{"formula": "H_O in a-InGaZnO4 (cooling rate 270 K/ps)", "case": "Fermi level at the conduction band minimum, against ½O2 and ½H2", "xc": "r2SCAN meta-GGA", "remark": "a learned potential made the glass; not checked against measurements", "site-to-site variation (standard deviation) of ΔH_f for the defect with charge +1 [eV]": 0.37}